DFT results

reaction Co(tmeda)Cl2* → CoCl2* + tmeda* on Co/Si-terminated CoSi(100) precovered with 14.1 Si per nm², 1.56 nm² cell, tmeda: tetramethylethylenediamine by optB88-vdW//rev-vdW-DF2 (remark: the same calculation in rev-vdW-DF2 missed its lab check on clean surfaces' barriers; the surface itself rearranges; a lower path, on which other bonds change too, may exist; only an estimate, as no saddle converged; further bonds break past the saddle) => E_TS relative to the gas-phase reactant -1.64 eV
decomposition of surface-bound SiCl4 to surface-bound SiCl3 and Cl on Si-terminated NbSi2(10-12) bearing an Cl precoverage of 9.1 per nm², 1.53 nm² cell by rev-vdW-DF2 (remark: this method missed its lab check on clean surfaces' barriers; the layer has a lower arrangement that the search missed; the barrier may be too high, as the path starts above the reactants' lowest state; the surface itself rearranges; counts from the reactant's rearranged layer; the top may be too high, as its layer is in a higher form than the reactant's; the search may have missed a lower arrangement of the layer; may include a further rebuilding of the surface; the barrier may be too low, as DFT didn't follow the whole path) => E_TS relative to the gas-phase reactant 1.78 eV
surface reaction AlI3_ad → AlI2_ad + I_ad on Al-terminated Al3Ta(110) in the presence of 8.6 coadsorbed Cl per nm², 1.4 nm² cell by RPBE//rev-vdW-DF2 (remark: the layer has a lower arrangement that the search missed; the surface itself rearranges; counts from the reactant's rearranged layer; may include a further rebuilding of the surface) => E_TS relative to the gas-phase reactant 1.56 eV
reaction Rh(CH2CHCHCH2)(Cp)* → Rh(CH2CHCCH2)(Cp)* + H* on Rh(111) precovered with 5.7 NH per nm², 1.57 nm² cell by optB88-vdW//rev-vdW-DF2 (remark: the same calculation in rev-vdW-DF2 missed its lab check on clean surfaces' barriers) => E_TS relative to the gas-phase reactant 0.33 eV, transition-state energy relative to that on the clean surface, both referenced to the gas phase 2.37 eV
reaction Ni(iPr-amd)2* → Ni(iPr-amd)* + iPr-amd* on Ni/Si-terminated NiSi(111) precovered with 0.6 iPr-amd per nm², 1.54 nm² cell, iPr-amd: N,N'-diisopropylacetamidinate by RPBE//rev-vdW-DF2 (remark: the surface itself rearranges; the layer rearranges into a higher form than its reference, and a lower one may exist; DFT didn't follow the whole path) => E_TS relative to the gas-phase reactant 2.83 eV
HCOOH(ads) → HCO(ads) + OH(ads) on Cp-precovered Mo(321) (2.4 (Cp) per nm²), 1.67 nm² cell by RPBE//rev-vdW-DF2 (remark: the layer has a lower arrangement that the search missed; any barrier to entering the layer is left out) => E_TS relative to the gas-phase reactant -0.39 eV
reaction Ir(MeCp)(chd)* → Ir(chd)* + (MeCp)* on Ir(111) precovered with 5.6 NH per nm², 1.61 nm² cell, chd: 1,3-cyclohexadiene by RPBE//rev-vdW-DF2 (remark: the layer has a lower arrangement that the search missed; the search may have missed a lower arrangement of the layer; DFT didn't follow the whole path) => E_TS relative to the gas-phase reactant 2.56 eV
the reaction AlH(CH3)2* → AlH(CH3)* + CH3* on Al/Ni-terminated NiAl(110) precovered with 2.4 (Cp) per nm², 1.64 nm² cell by r²SCAN+rVV10//rev-vdW-DF2 (remark: the same calculation in rev-vdW-DF2 missed its lab check on clean surfaces' barriers; the search may have missed a lower arrangement of the layer; any barrier to entering the layer is left out) => E_TS relative to the gas-phase reactant -1.41 eV
reaction TiCpCl3* → Ti(cyclo[CCHCHCHCH])Cl3* + H* on Al-terminated γ-TiAl(110) precovered with 7.3 CH3 per nm², 1.37 nm² cell by RPBE//rev-vdW-DF2 (remark: the barrier may be too high, as the path starts above the reactants' lowest state; the surface itself rearranges; counts from the reactant's rearranged layer; the top may be too high, as its layer is in a higher form than the reactant's; a lower path, on which other bonds change too, may exist) => E_TS relative to the gas-phase reactant 3.92 eV, transition-state energy relative to that on the clean surface, both referenced to the gas phase 2.41 eV
the reaction Si3H8* → SiH3SiH2SiH2* + H* on Si-terminated NiSi2(111) precovered with 15.6 Ni per nm², 1.15 nm² cell by rev-vdW-DF2 (remark: this method missed its lab check on clean surfaces' barriers) => E_TS relative to the gas-phase reactant -3.06 eV
SiBr3Cl* → SiBr2Cl* + Br* on Si-terminated HfSi(210) (b < c < a) by RPBE//rev-vdW-DF2 => E_TS relative to the gas-phase reactant 0.36 eV
elementary step CuCl* → Cu* + Cl* on the Al-terminated θ-CuAl2(001) surface pre-covered with 5.5 Cu per nm², 1.46 nm² cell by r²SCAN+rVV10//rev-vdW-DF2 (remark: the same calculation in rev-vdW-DF2 missed its lab check on clean surfaces' barriers; the layer has a lower arrangement that the search missed; the surface itself rearranges; the layer rearranges into a lower form than its reference; a lower path, on which other bonds change too, may exist) => E_TS relative to the gas-phase reactant -3.79 eV
the reaction HCOOH* → HCO* + OH* on Ru(10-15) precovered with 1.8 acac per nm², 1.69 nm² cell, acac: acetylacetonate by optB88-vdW//rev-vdW-DF2 (remark: the same calculation in rev-vdW-DF2 missed its lab check on clean surfaces' barriers; any barrier to entering the layer is left out) => E_TS relative to the gas-phase reactant -1.05 eV
elementary reaction Si2Cl6* → SiCl2SiCl3* + Cl* on the Si-terminated (111) surface of C54-phase TiSi2 at a preadsorbed F coverage of 13.2 nm⁻², 1.36 nm² cell by RPBE//rev-vdW-DF2 (remark: the layer has a lower arrangement that the search missed; the surface itself rearranges; counts from the reactant's rearranged layer; the top may be too high, as its layer is in a higher form than the reactant's; the search may have missed a lower arrangement of the layer; may include a further rebuilding of the surface; the layer is metastable; the barrier may be too low, as DFT didn't follow the whole path) => E_TS relative to the gas-phase reactant 1.86 eV
reaction Mo((CH3)3CN)2(N(CH3)2)2* → Mo((CH3)3CN)2(CH3NCH2)(N(CH3)2)* + H* on Si-terminated tetragonal MoSi2(112) precovered with 4.8 Cl per nm², 1.65 nm² cell by r²SCAN+rVV10//rev-vdW-DF2 (remark: the same calculation in rev-vdW-DF2 missed its lab check on clean surfaces' barriers; the surface itself rearranges; the layer rearranges into a higher form than its reference, and a lower one may exist; any barrier to entering the layer is left out) => E_TS relative to the gas-phase reactant -0.55 eV
the reaction Ta(CH3)3Cl2* → Ta(CH3)3Cl* + Cl* on Si-terminated TaSi2(10-12) precovered with 17.7 Ta per nm², 1.53 nm² cell by optB88-vdW//rev-vdW-DF2 (remark: the same calculation in rev-vdW-DF2 missed its lab check on clean surfaces' barriers; the layer has a lower arrangement that the search missed; the barrier may be far too high, as the path may not begin at the reactant's lowest pose; the surface itself rearranges) => E_TS relative to the gas-phase reactant -4.62 eV, transition-state energy relative to that on the clean surface, both referenced to the gas phase -3.77 eV
reaction Ru(acac)3* → Ru(acac)2* + acac* on Al-terminated RuAl(100) precovered with 11.2 H per nm², 1.61 nm² cell, acac: acetylacetonate by RPBE//rev-vdW-DF2 (remark: any barrier to entering the layer is left out) => E_TS relative to the gas-phase reactant -1.90 eV
surface reaction MoO2Br2_ad → MoO2Br_ad + Br_ad on Si-terminated Mo3Si(110) in the presence of 11.8 coadsorbed O per nm², 1.35 nm² cell by optB88-vdW//rev-vdW-DF2 (remark: the same calculation in rev-vdW-DF2 missed its lab check on clean surfaces' barriers; the layer has a lower arrangement that the search missed; the saddle has no imaginary mode on a rigid slab; the surface itself rearranges; the layer rearranges into a higher form than its reference, and a lower one may exist; any barrier to entering the layer is left out) => E_TS relative to the gas-phase reactant -2.01 eV
reaction ScCp2Cl* → Sc(cyclo[CCHCHCHCH])CpCl* + H* on Al/Sc-terminated Al3Sc(111) precovered with 6.9 Cl per nm², 2.03 nm² cell by optB88-vdW//rev-vdW-DF2 (remark: the same calculation in rev-vdW-DF2 missed its lab check on clean surfaces' barriers; any barrier to entering the layer is left out) => E_TS relative to the gas-phase reactant -0.12 eV
reaction SiH3N(CH3)2* → N(CH3)2* + SiH3* on Si-terminated MnP-type RhSi(011) (axes b < a < c) precovered with 3.8 CH2CHCH2 per nm², 1.58 nm² cell by optB88-vdW//rev-vdW-DF2 (remark: the same calculation in rev-vdW-DF2 missed its lab check on clean surfaces' barriers; the layer has a lower arrangement that the search missed; the layer rearranges into a higher form than its reference, and a lower one may exist; any barrier to entering the layer is left out; only an estimate, as no saddle converged) => E_TS relative to the gas-phase reactant -0.58 eV
the reaction SiHCl3* → SiCl3* + H* on Ru/Si-terminated CsCl-type RuSi(110) precovered with 12.3 O per nm², 0.97 nm² cell by r²SCAN+rVV10//rev-vdW-DF2 (remark: the same calculation in rev-vdW-DF2 missed its lab check on clean surfaces' barriers; the layer has a lower arrangement that the search missed; the barrier may be too high, as the path starts above the reactants' lowest state; the surface itself rearranges; counts from the reactant's rearranged layer; the top may be too high, as its layer is in a higher form than the reactant's; the search may have missed a lower arrangement of the layer; may include a further rebuilding of the surface) => E_TS relative to the gas-phase reactant 1.06 eV
reaction TiBr4* → TiBr3* + Br* on Al-terminated Al3Ti(110) precovered with 3.6 CH3CH(CH2)CH3 per nm², 1.4 nm² cell by optB88-vdW//rev-vdW-DF2 (remark: the same calculation in rev-vdW-DF2 missed its lab check on clean surfaces' barriers; the layer rearranges into a higher form than its reference, and a lower one may exist) => E_TS relative to the gas-phase reactant 0.37 eV
reaction Hf(CH3O)(MeCp)2(CH3)* → Hf(CH3O)(MeCp)2(CH2)* + H* on Hf/N-terminated HfN(100) by RPBE//rev-vdW-DF2 => E_TS relative to the gas-phase reactant 1.45 eV
reaction Ni(CH2CHCH2)(Cp)* → Ni(CH2CCH2)(Cp)* + H* on Ni-terminated δ-Ni2Si(100) (axes b < a < c) precovered with 1.9 CH2CHCH2 per nm², 1.05 nm² cell by rev-vdW-DF2 (remark: this method missed its lab check on clean surfaces' barriers; the layer rearranges into a higher form than its reference, and a lower one may exist; close to its periodic image, so may depend on the cell's size; DFT didn't follow the whole path) => E_TS relative to the gas-phase reactant -0.83 eV
HI* → H* + I* on mixed Al/Ir-terminated IrAl(110), I-precovered at 4.9 per nm², 1.02 nm² cell by rev-vdW-DF2 (remark: this method missed its lab check on clean surfaces' barriers; any barrier to entering the layer is left out) => E_TS relative to the gas-phase reactant -0.41 eV
reaction SiH3N(CH3)2* → N(CH3)2* + SiH3* on Si-terminated PtSi(011) (axes b < a < c) precovered with 5.1 F per nm², 1.58 nm² cell by rev-vdW-DF2 (remark: this method missed its lab check on clean surfaces' barriers; the surface itself rearranges; the layer rearranges into a higher form than its reference, and a lower one may exist; any barrier to entering the layer is left out) => E_TS relative to the gas-phase reactant 0.19 eV